First-principles data

Within r2SCAN+rVV10, titanium on the nickel site in rhombohedral perovskite LaNiO3 (1 of 8 replaced) is found to have a DOS within ~0.4 eV of EF of 0.077 states/eV per atom, an electron spin polarization in an energy window around EF of 83.64 %, a total magnetic moment per cell of 8 μ_B and a max. atomic spin moment ms of 1.387 μ_B.
intermetallic HfTa2Nb2 (space group R-3m, #166) was studied in optB88-vdW, where its DOS within ~0.4 eV of EF equals 1.378 states/eV per atom.
the niobium platinum silicide Nb2PtSi2 (space group P4/mbm, #127) was studied in rev-vdW-DF2, where its DOS within ~0.4 eV of EF equals 0.559 states/eV per atom.
the hafnium telluride HfTe4 (space group C2/c, #15) was studied in PBEsol, where its DOS within ~0.4 eV of EF equals 0.273 states/eV per atom.
Within HISS, intermetallic CoNiCu5 (space group C2/c, #15) is found to have a DOS within ~0.4 eV of EF of 0.213 states/eV per atom, an electron spin polarization in an energy window around EF of -8.05 % and a max. atomic spin moment ms of 1.937 μ_B.
Within r2SCAN+SOC, a neutral In-on-Au antisite (5-fold site) in Ca2Au3InAl4 (space group P-4m2) (30-atom cell) is found to have a DOS within ~0.4 eV of EF of 0.378 states/eV per atom.
Within r2SCAN+rVV10+SOC, Ga2Al4N5As (space group Cm, #8) is found to have a DOS within ~0.4 eV of EF of 0.032 states/eV per atom.
Within r²SCAN, Cu substituting for In (site 2 of 2) in InSb-IV (space group Cmcm) (1 in 12) (remark: doubtful: the cells may differ in a second way, such as a distortion that only some of them made, so their differences needn't come from the stated change) is found to have a DOS within ~0.4 eV of EF of 0.377 states/eV per atom.
A neutral Ni vacancy (site 1 of 2) in PtNi2Ga (space group I-4m2) (32-atom cell) was studied in r2SCAN+rVV10, where its DOS within ~0.4 eV of EF equals 1.106 states/eV per atom.
intermetallic Mn2CoNi (space group C2/m, #12) was studied in HSE06, where its DOS within ~0.4 eV of EF equals 0.581 states/eV per atom.
Within HSE12, iron on the chromium site in chromium nitride CrN (space group I4/m, #87) (1 of 12 replaced) (remark: doubtful: the cell isn't fully relaxed) is found to have a DOS within ~0.4 eV of EF of 0.185 states/eV per atom.
Within optB88-vdW, a neutral tin antisite on the rhodium site in intermetallic CaRh3Sn2 (space group P6mm, #183) (cell size N_atoms = 36) is found to have a DOS within ~0.4 eV of EF of 0.421 states/eV per atom.